* SiH2(NHtBu)2 adsorbed on amorphous InGaZnO4 with 6.9 OH per nm², undissociated, 0.43 molecules/nm²: r2SCAN+rVV10 (remark: one small patch, and a learned potential made the glass; the surface is metastable, as it has a lower form; a bond of the surface opens) shortest interfacial N-Ga bond, adsorbate N to substrate Ga 1.99 Å, shortest interfacial Si-O bond, adsorbate Si to substrate O 1.71 Å, largest Δr(Si–N) upon adsorption 0.234 Å, largest Δr(Si–H) upon adsorption 0.064 Å, largest Δr(C–N) upon adsorption 0.049 Å
* N adatom on clean GaN(10-10), 1.01/nm² coverage: r2SCAN+rVV10 (remark: at best metastable, as a reacted form is lower in r2SCAN+rVV10; a bond of the surface opens) shortest interfacial N-Ga bond, adsorbate N to substrate Ga 1.95 Å, minimum N_ads–N_surf bond length 1.28 Å